Formula, System, Theory, Remark, Infrared intensity per cell for polarization perpendicular to the surface [km/mol]
α-cristobalite SiO2(101) with 4.9 single silanols per nm², "band of the antisymmetric deformation of CH3 bonded to Ga (4 modes per cell) at the reacting site after the step Hf-O-H* + GaMe3 → Hf-O-GaMe2* + CH4 (earlier: HfCl4 binds at O-H and loses Cl as HCl, then H2O replaces the grafted group's Cl with OH, releasing HCl (three times)), 1.6 nm² cell", r2SCAN+rVV10, not checked against measurements; the product may have lower forms, 1.0
OH-functionalized Si(111) surface with one group bonded to each top-layer Si, "band of the Mo-O stretch of O bonded to Mo and Si (mixed with the Si-O stretch of O bonded to Mo and Si; bend of OH bonded to Si; one mode per cell) at the reacting site after the step O-H* + MoO2Cl2 → O-MoO2Cl* + HCl, 1.2 nm² surface cell", PBEsol, not checked against measurements; an idealized termination; the product may have lower forms, 120